| formula | system | functional | remark | result |
|---|---|---|---|---|
| Cd–Au pair (neutral atoms, isolated) | spin-polarized (unrestricted), lowest state found | scalar-relativistic r2SCAN | - | excess of α over β electrons at an interatomic distance of 1 Å 3; excess of α over β electrons at an interatomic distance of 1.1 Å 3; excess of α over β electrons at an interatomic distance of 1.2 Å 1; excess of α over β electrons at an interatomic distance of 1.3 Å 1; excess of α over β electrons at an interatomic distance of 1.4 Å 1; excess of α over β electrons at an interatomic distance of 1.5 Å 1 |
| Ba–Bi pair (neutral atoms, isolated) | spin-polarized (unrestricted), lowest state found | scalar-relativistic CCSD(T) | unlike r2SCAN's | excess of α over β electrons at an interatomic distance of 0.7 Å 3; excess of α over β electrons at an interatomic distance of 0.8 Å 3 |
| C–Ba pair (neutral atoms, isolated) | spin-polarized (unrestricted), lowest state found | scalar-relativistic r2SCAN | - | excess of α over β electrons at an interatomic distance of 1 Å 0.00; excess of α over β electrons at an interatomic distance of 1.1 Å 0.00; excess of α over β electrons at an interatomic distance of 1.2 Å 0.00; excess of α over β electrons at an interatomic distance of 1.3 Å 0.00; excess of α over β electrons at an interatomic distance of 1.4 Å 0.00; excess of α over β electrons at an interatomic distance of 1.5 Å 0.00 |
| Ir–Hg pair (neutral atoms, isolated) | spin-polarized (unrestricted), lowest state found | scalar-relativistic LDA | unlike r2SCAN's | excess of α over β electrons at an interatomic distance of 2.2 Å 1 |
| I–W pair (neutral atoms, isolated) | spin-polarized (unrestricted), lowest state found | scalar-relativistic r2SCAN | - | excess of α over β electrons at an interatomic distance of 1.1 Å 1; excess of α over β electrons at an interatomic distance of 1.2 Å 1; excess of α over β electrons at an interatomic distance of 1.3 Å 1; excess of α over β electrons at an interatomic distance of 1.4 Å 1; excess of α over β electrons at an interatomic distance of 1.5 Å 1; excess of α over β electrons at an interatomic distance of 1.6 Å 3 |
| an isolated pair of neutral As and Pb atoms | lowest electronic state found, spin-unrestricted | scalar-relativistic LDA | unlike r2SCAN's | excess of α over β electrons at an interatomic distance of 0.4 Å 3; excess of α over β electrons at an interatomic distance of 0.5 Å 1; excess of α over β electrons at an interatomic distance of 0.6 Å 1 |
| an isolated pair of neutral I and Ta atoms | lowest electronic state found, spin-unrestricted | scalar-relativistic r2SCAN | - | excess of α over β electrons at an interatomic distance of 0.4 Å 2; excess of α over β electrons at an interatomic distance of 0.5 Å 2; excess of α over β electrons at an interatomic distance of 0.6 Å 0.00; excess of α over β electrons at an interatomic distance of 0.7 Å 0.00; excess of α over β electrons at an interatomic distance of 0.8 Å 0.00; excess of α over β electrons at an interatomic distance of 0.9 Å 0.00 |
| H–Rh pair (neutral atoms, isolated) | spin-polarized (unrestricted), lowest state found | scalar-relativistic Hartree-Fock | unlike r2SCAN's | excess of α over β electrons at an interatomic distance of 0.25 Å 2 |
| S–Ta pair (neutral atoms, isolated) | spin-polarized (unrestricted), lowest state found | scalar-relativistic r2SCAN | - | excess of α over β electrons at an interatomic distance of 0.25 Å 1; excess of α over β electrons at an interatomic distance of 0.3 Å 1; excess of α over β electrons at an interatomic distance of 0.35 Å 1; excess of α over β electrons at an interatomic distance of 0.4 Å 1; excess of α over β electrons at an interatomic distance of 0.45 Å 1; excess of α over β electrons at an interatomic distance of 0.5 Å 1 |
| Kr–In pair (neutral atoms, isolated) | spin-polarized (unrestricted), lowest state found | scalar-relativistic LDA | unlike r2SCAN's | excess of α over β electrons at an interatomic distance of 0.6 Å 1 |
| an isolated pair of neutral Fe and Rh atoms | lowest electronic state found, spin-unrestricted | scalar-relativistic r2SCAN | - | excess of α over β electrons at an interatomic distance of 1.2 Å 1; excess of α over β electrons at an interatomic distance of 1.3 Å 1; excess of α over β electrons at an interatomic distance of 1.4 Å 3; excess of α over β electrons at an interatomic distance of 1.5 Å 3; excess of α over β electrons at an interatomic distance of 1.6 Å 3; excess of α over β electrons at an interatomic distance of 1.8 Å 5 |
| an isolated pair of neutral Sc and Sb atoms | lowest electronic state found, spin-unrestricted | scalar-relativistic CCSD(T) | unlike r2SCAN's | excess of α over β electrons at an interatomic distance of 1.5 Å 0.00 |